Computed values

At the LAK on r²SCAN geometries level, an O atom (bonded to 4 In; 2.92 Å from the defect) at an O vacancy (charge +2; the missing O was bonded to 2 In and 1 Ga; nearest metals In at 2.4 Å, Ga at 2.5 Å, In at 2.6 Å, Ga at 3.2 Å and In at 3.4 Å) in low-density non-crystalline InGaZnO4 (mass density 5.24 g/cm³) (remark: such values missed their lab check; a learned potential made the glass) shows an electric quadrupole coupling constant C_Q of the O-17 nucleus of -2.40 MHz.